{"formula": "low-density amorphous structure of InGaZnO4 at 5.53 grams per cubic centimetre", "case": "O atom (neighbours Ga at 1.83 Å (which has 4 O), In at 2.03 Å (6 O), In at 2.13 Å (5 O); 3.92 Å from the defect) at interstitial H (charge -1; as H on metal; nearest metals Ga at 1.5 Å, Ga at 2.5 Å, Ga at 2.6 Å, Zn at 3.2 Å and Ga at 3.4 Å)", "xc": "LAK ΔSCF on r2SCAN geometries", "remark": "not checked against measurements; a learned potential made the glass; usually not the lowest form at this charge; includes a lasting rearrangement of the glass; without the cell's charged background, about 0.2 eV higher per unit of positive charge", "XPS chemical shift ΔE_b of the O 1s level relative to its mean in the defect-free film [eV]": -0.27}